Calculated properties

## amorphous multicomponent oxide with In, Ga and Zn cations in a mole ratio of 1:3:2, Zn atom (bonded to 5 O; 3.53 Å from the defect) at an O vacancy (charge 0; the missing O was bonded to 2 Ga and 1 Zn; nearest metals Ga at 1.5 Å, Ga at 1.8 Å, Zn at 2.7 Å, Ga at 3.4 Å and Zn at 3.5 Å)
r²SCAN results
remark: such values missed their lab check; a learned potential made the glass
⁶⁷Zn NQCC (C_Q): -8.9 MHz
EFG asymmetry parameter η: 0.15

## Ru(0001), with a quarter layer of O in hcp hollows (2×2), O atom (bonded to C, and to Ru of the surface; one of 3 alike) of intact adsorbed tricarbonyl(1,3-cyclohexadiene)ruthenium, coverage 0.99 per nm²
r²SCAN+rVV10 results
length of the O–C bond: 1.24 angstrom
interatomic distance of the O-Ru bond (adsorbate to substrate): 2.15 angstrom
height above the topmost non-hydrogen atom of the adsorbate-free surface: 0.9 angstrom

## reduced-density amorphous InGaZnO4 (ρ = 4.75 g cm⁻³), H atom (neighbours Zn at 1.71 Å (which has 4 O), In at 1.81 Å (4 O); nearest O at 2.57 and 2.68 Å) at interstitial H (charge -1; as H on metal; nearest metals Zn at 1.7 Å, In at 1.8 Å, Zn at 2.9 Å, In at 3.2 Å and Ga at 3.3 Å)
HSE06 on r²SCAN geometries results
remark: such values missed their lab check, which had only other elements; a learned potential made the glass; usually not the lowest form at this charge
²H quadrupole coupling constant C_Q: 0.063 MHz
EFG asymmetry parameter η: 0.38

## neutral Ca atom interacting with a neutral Pt atom in vacuum, lowest electronic state found, classical scattering by the repulsive part of the potential, by centre-of-mass energy
scalar-relativistic ωB97M-V results
remark: not checked against measurements
momentum-transfer cross section at 100 eV: 4.20 Å²
momentum-transfer cross section at 300 eV: 2.70 Å²
momentum-transfer cross section at 1000 eV: 1.52 Å²
momentum-transfer cross section at 3000 eV: 0.802 Å²

## the product complex of the gas-phase protolysis Ir(CH2CHCH2)(CO)3 + HCl → IrCl(CO)3 + CH3CHCH2, singlet
ωB97M-V//ωB97X-D3(BJ) results
remark: not checked against measurements
ΔH_298 with respect to the isolated reactants: -94.9 kJ mol⁻¹

## α-quartz SiO2 [#154], defect pair of a substitutional boron impurity at the silicon site and a copper interstitial defect, charge -1, spin 1/2, about C2 symmetry
r²SCAN on HSE06 geometries results
remark: this charge is never the stable one
spin population summed over all B atoms: 0.00 electrons
spin population summed over all Cu atoms: 0.33 electrons
spin population summed over all O atoms: 0.45 electrons
spin population summed over all Si atoms: 0.22 electrons

## Co(iPr-dad)2 adsorbed on Co/Si-terminated CoSi(100), iPr-dad: 1,4-diisopropyl-1,4-diazabutadiene
detailed balance with unit sticking on optB88-vdW//rev-vdW-DF2 results
remark: the same calculation in rev-vdW-DF2 missed its lab check on binding energies; an adsorbed state has a lower form, perhaps behind a barrier
log10 k_des(200 °C) in s⁻¹: -1.3
log10 k_des(300 °C) in s⁻¹: 2.9
log10 k_des(400 °C) in s⁻¹: 5.8

## conversion of Si(OH)3(OCH3) and HF to CH3OH and SiF(OH)3 in an aqueous medium, undissociated molecules at 1 mol/L in pure water, no explicit solvent
ωB97M-V/SMD//B3LYP-D4 results
remark: checked against only a few measurements; the continuum hydrates HF too weakly
reaction free energy at 25 °C: -43.4 kJ mol⁻¹
electronic reaction energy: -38.7 kJ mol⁻¹

## initially bare CoSi2(111), ending in a Si-Co-Si trilayer, after adsorbing 16.4 H per nm², 1.10 nm² cell
r²SCAN+rVV10 results
mean Bader charge (added H bonded to 1 Co and 1 Si): -0.48 e
mean H-Co bond length (added H bonded to 1 Co and 1 Si): 1.583 Å
mean H-Si bond length (added H bonded to 1 Co and 1 Si): 1.673 Å

## β-Si3N4(0001) (NH2: 6.0 nm⁻², NH: 6.0 nm⁻²), band of the antisymmetric N-H stretch of weakly hydrogen-bonded NH2 bonded to Si (one mode per cell) at the reacting site before the step N-H* + SiH2I2 → N-SiH2I* + HI, 1.5 nm² cell
GGA-PBEsol results
⟨d⟩ of the stretching bonds: 1.023 angstrom

## SiH2Cl2 adsorbate on a Sc/Si-terminated ScSi(010) slab (bulk axes c < a < b)
optB88-vdW//rev-vdW-DF2 results
remark: the same calculation in rev-vdW-DF2 missed its lab check on binding energies; some starts fell apart, so it may be short-lived
G_ads (harmonic), 10 Pa, 200 °C: -1.29 eV
G_ads (harmonic), 10 Pa, 300 °C: -1.06 eV
G_ads (harmonic), 10 Pa, 400 °C: -0.82 eV

## bare NiAl(110) surface, Cr atom (bonded to 6 C) of intact adsorbed Cr(CO)6, coverage 1.08 per nm²
r²SCAN ΔSCF on r²SCAN+rVV10 geometries results
remark: its lab check passed, but had no case like this; its calibration, in a metal, may not carry over; at best metastable, as a reacted form is lower; less sure for a transition metal in a compound
binding energy E_b of the chromium 2p3/2 level with respect to the Fermi energy after calibration to one experimental line: 574.94 eV

## reaction Al(C2H5)(Cp)* → Al(Cp)* + C2H5* on Al-terminated RuAl(100)
r²SCAN+rVV10//rev-vdW-DF2 results
remark: the same calculation in rev-vdW-DF2 missed its lab check
transition-state energy relative to the adsorbed reactant: 0.83 eV

## Σ3 (112)[1-10] symmetric tilt CSL boundary in CsCl-type RhAl with Rh substituted by Ti, substituting on the most open Rh site, one solute atom per 0.87 nm²
r²SCAN results
remark: not checked against measurements
E_seg relative to a substitutional site in bulk RhAl (negative if bound): -0.67 eV

## an N dangling bond (backed by two Ga and one Al) near the interface of Si3N4 on the polar faces of Al0.25Ga0.75N, 0.9 Å into the Al0.25Ga0.75N from interface 2, the N face, (000-1), of Al0.25Ga0.75N against Si3N4, total charge 0, reaction: N• + H2 → N-H + H
HISS results
remark: one path at one site in one model; the released atom ends up bonded, not free; an end point may not be fully relaxed; more than one step, with one saddle converged; not checked against measurements
ΔE_TS vs. DB⁰ + H2(g): 0.47 eV

## reaction Ir(MeCp)(chd)* → Ir(cyclo[C(CH2)CHCHCHCH])(chd)* + H* on Ir(111) precovered with 7.4 O per nm², 1.61 nm² cell, chd: 1,3-cyclohexadiene
RPBE//rev-vdW-DF2 results
remark: the barrier may be too high, as the path starts above the reactants' lowest state
transition-state energy relative to that on the clean surface, both referenced to the gas phase: 0.64 eV

## clean W(110) surface, bis(cyclopentadienyl)dimethylhafnium adsorbed on a full inhibitor layer of pyridine (bound by pyridine → C5H4N* + ½ H2; 4.7 per nm²), less one molecule per cell,, 1.48 nm² cell, gas at 10 Pa
transition-state theory on optB88-vdW//r²SCAN+rVV10 results
remark: not checked against measurements; with estimated vibrations
log10 θ_mol,eq (fractional, non-reactive) at 250 °C: -4.1

## O vacancy near the amorphous Al2O3/amorphous In3GaZn2O8 interface, 2.6 Å into the amorphous In3GaZn2O8 from interface 1
TASK results
remark: one site in one model; the glass itself may hold the carrier; the defect moves or rebonds away from this site; a lower structure may be missing; the same calculation in HSE06 missed its lab check
(+2/0) charge transition level above the VBM of amorphous In3GaZn2O8: 1.30 eV

## neutral W atom interacting with a neutral Os atom in vacuum, lowest electronic state found, spin-unrestricted
scalar-relativistic r²SCAN results
net number of unpaired electrons at 0.45 Å: 2
net number of unpaired electrons at 0.5 Å: 0.00
net number of unpaired electrons at 0.6 Å: 2
net number of unpaired electrons at 0.7 Å: 4
net number of unpaired electrons at 0.8 Å: 4
net number of unpaired electrons at 1.2 Å: 2

## copper (111) surface, bare before adsorption, with 1.5 × 10¹⁴ I atoms/cm² adsorbed, 0.66 nm² cell
r²SCAN+rVV10 results
remark: this method missed its lab check on level shifts
electron work function: 4.76 eV
work function change upon surface modification: -0.18 eV

## cyclo[CH(SiCl2)CHCHCHCH](ads) → C5H5(ads) + SiCl2(ads) over Si-terminated TaSi2 (10-12)
harmonic transition-state theory on rev-vdW-DF2 results
remark: this method missed its lab check on barriers; no saddle was found on the path
decadic logarithm of the forward rate coefficient in s⁻¹ at 200 °C: 4.8
decadic logarithm of the forward rate coefficient in s⁻¹ at 300 °C: 6.6
decadic logarithm of the forward rate coefficient in s⁻¹ at 400 °C: 7.9
log10 of the reverse reaction rate per site in s⁻¹ at unit coverages and 300 °C: 8.8

## bond cleavage in adsorbed Si3H8 yielding SiH3SiH2SiH2* + H* on the Mo/Si termination of tetragonal MoSi2(110)
harmonic transition-state theory on rev-vdW-DF2 results
remark: this method missed its lab check on barriers; a bond is so stretched that an adsorbate may be little more than its pieces; it probably has a faster way to split
log10 of the reverse reaction rate per site in s⁻¹ at unit coverages and 300 °C: 3.3

## Hf0.5Zr0.5O2 in the tetragonal P42/nmc structure with Al replacing 6.25% of the cations, charge-balanced by vacancies on 1.56% of the O sites, clamped to the polar phase's (111) plane at 0% biaxial strain, in its own lowest orientation, one quasi-random Hf15Zr15Al2O63 cell
r²SCAN results
remark: not checked against measurements; the tetragonal cell is distorted, and is tetragonal only on average
theoretical band gap (counting any defect levels): 4.54 eV

## YRhGe [#62], r2SCAN structure, axes b < a < c
r²SCAN results
ρλ along the a axis at constant λ: 29.6 ×10⁻¹⁶ Ω m²
b-axis ρ₀λ figure of merit in the constant-mean-free-path approximation: 16.8 ×10⁻¹⁶ Ω m²
ρ₀λ product along c (constant mean free path approximation): 26.4 ×10⁻¹⁶ Ω m²
ρ·λ (constant-MFP model, with ρ taken as 3/Tr σ): 22.9 ×10⁻¹⁶ Ω m²